Within r2SCAN + SOC, hole-type charge carriers in orthorhombic SrSeO3 [Pnma, No. 62] is found to have a thermoelectric power (TEP) at 600 K with doping of 1e+18 per cubic centimetre of 790 μV/K, a thermoelectric power (TEP) at 600 K with doping of 1e+19 per cubic centimetre of 592 μV/K, a thermoelectric power (TEP) at 600 K with doping of 1e+20 per cubic centimetre of 393 μV/K and a thermoelectric power (TEP) at 600 K with doping of 1e+21 per cubic centimetre of 196 μV/K.
Within r2SCAN+rVV10, orthorhombic PtRb2As2 [Cmcm, No. 63] is found to have a vibrational Helmholtz energy A_vib at 50 K of 18 meV atom⁻¹, a vibrational Helmholtz energy A_vib at 100 K of 9 meV atom⁻¹, a vibrational Helmholtz energy A_vib at 200 K of -22 meV atom⁻¹, a vibrational Helmholtz energy A_vib at 298 K of -66 meV atom⁻¹, a vibrational Helmholtz energy A_vib at 600 K of -243 meV atom⁻¹ and a vibrational Helmholtz energy A_vib at 1000 K of -537 meV atom⁻¹.
orthorhombic Al2CuSi2O7F2 [Pnma, No. 62] was studied in r2SCAN meta-GGA, where its vibrational Helmholtz energy A_vib at 50 K equals 91 meV atom⁻¹, its vibrational Helmholtz energy A_vib at 100 K equals 90 meV atom⁻¹, its vibrational Helmholtz energy A_vib at 200 K equals 86 meV atom⁻¹, its vibrational Helmholtz energy A_vib at 298 K equals 75 meV atom⁻¹, its vibrational Helmholtz energy A_vib at 600 K equals 11 meV atom⁻¹ and its vibrational Helmholtz energy A_vib at 1000 K equals -125 meV atom⁻¹.
Y3IrO6 [R-3] (at 300 K) was studied in r2SCAN meta-GGA, where its median free path of the heat carriers equals 68 nm, its median group speed of heat-conducting phonon modes equals 2.9 km s⁻¹ and its median heat-carrier lifetime equals 21 ps.
tetragonal NiBa2N2 [I4/mmm, No. 139] was studied in r2SCAN meta-GGA, where its vibrational Helmholtz energy A_vib at 50 K equals 41 meV atom⁻¹, its vibrational Helmholtz energy A_vib at 100 K equals 37 meV atom⁻¹, its vibrational Helmholtz energy A_vib at 200 K equals 17 meV atom⁻¹, its vibrational Helmholtz energy A_vib at 298 K equals -12 meV atom⁻¹, its vibrational Helmholtz energy A_vib at 600 K equals -142 meV atom⁻¹ and its vibrational Helmholtz energy A_vib at 1000 K equals -373 meV atom⁻¹.
triclinic IrP2O7 [P-1, No. 2] was studied in r2SCAN meta-GGA, where its vibrational Helmholtz energy A_vib at 50 K equals 97 meV atom⁻¹, its vibrational Helmholtz energy A_vib at 100 K equals 96 meV atom⁻¹, its vibrational Helmholtz energy A_vib at 200 K equals 89 meV atom⁻¹, its vibrational Helmholtz energy A_vib at 298 K equals 77 meV atom⁻¹, its vibrational Helmholtz energy A_vib at 600 K equals 9 meV atom⁻¹ and its vibrational Helmholtz energy A_vib at 1000 K equals -132 meV atom⁻¹.
Within r2SCAN meta-GGA, trigonal SnGaAsO6 [P-31c, No. 163] (at 600 kelvin) is found to have a phonon frequency below which 50% of the heat is carried of 87 cm-1 and a phonon frequency below which 90% of the heat is carried of 235 cm-1.
Sc2Se3 [P21/m] (at 600 K) was studied in r2SCAN+rVV10, where its phonon frequency below which 50% of the heat is carried equals 43 cm-1 and its phonon frequency below which 90% of the heat is carried equals 124 cm-1.
Within HSE06 + SOC, hole-type charge carriers in rhombohedral CaAl2O7B2 [R-3c, No. 167] (remark: The holes are so heavy that they may hop rather than move in bands, which the calculation assumes) is found to have a thermoelectric power (TEP) at 600 K with doping of 1e+18 per cubic centimetre of 845 μV/K, a thermoelectric power (TEP) at 600 K with doping of 1e+19 per cubic centimetre of 646 μV/K, a thermoelectric power (TEP) at 600 K with doping of 1e+20 per cubic centimetre of 448 μV/K and a thermoelectric power (TEP) at 600 K with doping of 1e+21 per cubic centimetre of 249 μV/K.
monoclinic CuYCaTe3 [P2_1/m, No. 11] was studied in r2SCAN+rVV10, where its average on-site IFC (Ca) equals 55 N/m, its average on-site IFC (Y) equals 108 N/m, its average on-site IFC (Cu) equals 43 N/m and its average on-site IFC (Te) equals 92 N/m.
Within r2SCAN meta-GGA, Ge3N4 [I-43d] is found to have a specific heat capacity at constant volume c_V (T = 298 K) of 0.416 kJ/(kg K).
Within r2SCAN meta-GGA, monoclinic Sb3O4F [P2_1/c, No. 14] (at 300 kelvin) is found to have a cubic anharmonicity of the forces at classical thermal amplitudes as a percentage of the harmonic term of 16, a percentage share of four-phonon interactions in the scattering of heat-conducting phonons of 13 and a percentage of lattice thermal conductivity from wave-like tunnelling of 20.
monoclinic Ga2Ge2O7 [C2/m, No. 12] was studied in r2SCAN meta-GGA (remark: has imaginary modes), where its most imaginary phonon frequency equals -70 cm-1, its max. phonon frequency equals 1134 cm-1 and its maximum longitudinal phonon frequency at the Gamma point equals 1133 cm-1.
Within r2SCAN+U, monoclinic FeMnF5 [C2/c, No. 15] is found to have a root-mean-square displacement of Mn along one axis at 298 K of 0.105 Å, a root-mean-square displacement of Fe along one axis at 298 K of 0.086 Å and a root-mean-square displacement of F along one axis at 298 K of 0.146 Å.
orthorhombic CaLiAs [Pnma, No. 62] (at 600 kelvin) was studied in r2SCAN meta-GGA, where its κ_L,a equals 2.6 W m⁻¹ K⁻¹, its lattice thermal conductivity along the b axis equals 2.9 W m⁻¹ K⁻¹ and its c-axis lattice thermal conductivity equals 1.9 W m⁻¹ K⁻¹.
Within r2SCAN meta-GGA, Ca2CuO3 [Immm] is found to have a % change in a per 1% change in cell volume of 0.51, a per cent change in b-axis length for a unit-cell volume change of 1 per cent of 0.26 and a percentage change in lattice constant c for a volume change of 1% of 0.23.